r2SCAN predicts that rubidium auride (Fm-3m) has a net magnetic moment μ of 0.00 μ_B/atom.
r2SCAN predicts that the strontium indium nitride Sr2InN (Cmcm) has a net magnetic moment μ of 0.00 μ_B/atom.
r2SCAN predicts that Zr2Re (I4/mmm) has a net magnetic moment μ of 0.00 μ_B/atom.
HSE06 predicts that the sodium actinium oxide NaAcO2 (I4_1/amd) has a net magnetic moment μ of 0.00 μ_B/atom.
r2SCAN predicts that KMgScTe3 (Cmcm) has a net magnetic moment μ of 0.00 μ_B/atom.
r2SCAN predicts that Tl2In intermetallic (I4/mmm) has a net magnetic moment μ of 0.00 μ_B/atom.
HSE06 gives scandium(III) selenide (Fddd) a net magnetic moment μ of 0.00 μ_B/atom.
r2SCAN+rVV10 gives the rubidium gold niobium sulfide RbAu2NbS4 (I222) a net magnetic moment μ of 0.00 μ_B/atom.
rev-vdW-DF2 gives Ga2AsSeBr (Pmn21) a net magnetic moment μ of 0.00 μ_B/atom.
r2SCAN gives the calcium lanthanum thorium arsenide CaLa2ThAs4 (P4/mmm) a net magnetic moment μ of 0.00 μ_B/atom.
r2SCAN predicts that ScZr3Ni2 intermetallic (Cmmm) (remark: the magnetic order is undecided) has a net magnetic moment μ of 0.05 μ_B/atom.
r2SCAN+rVV10 gives the strontium platinum antimonide SrPtSb (I4_1md) a net magnetic moment μ of 0.00 μ_B/atom.
PBEsol gives Na20Sr6Pt3 intermetallic (P-3) a net magnetic moment μ of 0.00 μ_B/atom.
r2SCAN+rVV10 predicts that InBr2 (Pnna) has a net magnetic moment μ of 0.00 μ_B/atom.
r2SCAN+rVV10 gives the rubidium lanthanum selenide RbLaSe2 (R-3m) a net magnetic moment μ of 0.00 μ_B/atom.
r2SCAN predicts that alpha-ThSi2-type strontium disilicide has a net magnetic moment μ of 0.00 μ_B/atom.
rev-vdW-DF2 predicts that AuBrCl2 (C2/m) has a net magnetic moment μ of 0.00 μ_B/atom.
r2SCAN+rVV10 gives the magnesium mercury manganese telluride MgHg2MnTe4 (I-42m) a net magnetic moment μ of 0.00 μ_B/atom.
r2SCAN+rVV10 predicts that the calcium europium tin chloride CaEuSnCl6 (P-6) (remark: the magnetic order is undecided) has a net magnetic moment μ of 0.78 μ_B/atom.
r2SCAN+U predicts that RaAgCoF6 (F-43m) has a net magnetic moment μ of 0.00 μ_B/atom.
r2SCAN+rVV10 gives the mercury nickel sulfide HgNiS2 (P2_1/c) a net magnetic moment μ of 0.00 μ_B/atom.
optB86b-vdW predicts that Nb4Hg intermetallic (I4/mmm) has a net magnetic moment μ of 0.00 μ_B/atom.
r2SCAN predicts that the potassium thallium carbide KTlC4 (P-3m1) has a net magnetic moment μ of 0.00 μ_B/atom.
r2SCAN gives scandium aluminate (R3c) a net magnetic moment μ of 0.00 μ_B/atom.
r2SCAN gives the zirconium aluminum hydride Zr3AlH (Pm-3m) a net magnetic moment μ of 0.00 μ_B/atom.
r2SCAN+rVV10 gives BaCaPCl (R3m) a net magnetic moment μ of 0.00 μ_B/atom.
r2SCAN predicts that NaRh2O4H (P-3m1) has a net magnetic moment μ of 0.00 μ_B/atom.
PBEsol predicts that the holmium palladium germanide HoPd2Ge2 (P4/nmm) (remark: 4f moments left out) has a net magnetic moment μ of 0.00 μ_B/atom.
HSE06 gives Ba4Hf3PoO12 (R-3) a net magnetic moment μ of 0.00 μ_B/atom.
r2SCAN gives PdHg intermetallic (P4/nmm) a net magnetic moment μ of 0.00 μ_B/atom.
r2SCAN+rVV10 predicts that MnH3AsO6 (P6_3) has a net magnetic moment μ of 0.00 μ_B/atom.
PBEsol gives lithium calcium silicate (Cm) a net magnetic moment μ of 0.00 μ_B/atom.